## CdTeSe2 (C2/m)
r2SCAN+D3(BJ) results
E$_f$: -0.28 eV per atom

## CsRbBi$_3$ (Fmmm), using the CsKBi$_3$ cell parameters
DFT-r2SCAN results
D(E) averaged from about 0.2 eV below to about 0.2 eV above E$_F$: 0.201 states/eV per atom

## BeHg$_2$ZnTe$_4$ (P-4m2)
MGGAC results
effective mass of electrons: 0.15 mₑ

## SrRu2Ga5 (Immm), +4.5% shear strain between [010] and [100]
DFT-HSE06 results
calculated band-gap energy: 0.00 eV

## MoNbC$_2$ (P-6m2), P = 5 GPa
DFT-HSE06 results
calculated band-gap energy: 0.00 eV

## Cs2LiNF6 (Fm-3m), at 9 GPa
r2SCANh results
calculated lowest direct band-gap energy E$_{dir}$: 4.202 eV

## CoPt$_2$Ni$_5$ (I4/mmm), +0.75% [001] uniaxial strain
DFT-PBEsol results
net magnetization: 0.69 μB per atom

## ZrTa$_2$Fe$_3$ (P4/mmm)
DFT-PBEsol results
calculated band-gap energy: 0.00 eV

## Nb3Au2 (I4/mmm), +1% biaxial strain in the (001) plane
DFT-r2SCAN results
D(E) averaged from about 0.2 eV below to about 0.2 eV above E$_F$: 0.642 states/eV per atom
E$_{strained}$ − E$_{unstrained}$: 2.939 meV/atom
avg. in-plane stress (+ = tension): 2.786 GPa

## RuGe (C2/m), on the lattice of CoGe
DFT-PBEsol results
avg. NN distance r$_{NN}$: 2.380 Å
average nearest-neighbor distance at the 10-coordinate Ru site: 2.485 Å

## CdPbAs$_2$ (Ama2), using the CdSnAs$_2$ cell parameters
DFT-PBEsol results
reflectance R at λ = 589 nm: 36.73 %
refractive index at a wavelength of 589 nm: 3.203
589 nm extinction coefficient: 1.608
refractive index at a wavelength of 193 nm: 1.009
193 nm extinction coefficient: 2.228

## FrK2AgAu2Bi2 (C2/m)
DFT-r2SCAN results
median ħω of optical transitions: 2.783 eV

## VPd6In (P4/mmm)
PBEsol+SOC results
D(E) averaged from about 0.2 eV below to about 0.2 eV above E$_F$: 0.591 states/eV per atom
maximum atom-resolved spin moment: 0.500 μB
max. abs. orbital moment on a single atom: 0.008 μB

## Rb2N2F (C2/m)
PET-MAD-S 1.6 (machine-learned potential) results
bulk elastic modulus: 23 GPa

## YNbIr$_2$Sb$_2$ (Pmn2$_1$)
r2SCAN+rVV10 results
calculated band-gap energy: 0.80 eV

## ZrNbMo$_2$Cr$_4$C$_4$ (I4mm), P = 7.5 GPa
DFT-HSE06 results
cell volume per atom: 11.0 Å³ per atom